Calculated properties

When Cd₃Se₂Te (space group P3m1, No. 156) is calculated with LC-ωPBE, the computed Eg is 5.47 eV.
We ran HSE06 on Li2YO6I (space group R-3) (at 8 GPa) and found that its computed Eg is 5.16 eV.
We ran SG4 on Cu₂GeLa₂Sn (space group P-6m2, No. 187) and found that its computed Eg is 0.00 eV.
We ran r2SCAN0 on LiCdPO4 (space group I-4) and found that its computed Eg is 6.13 eV.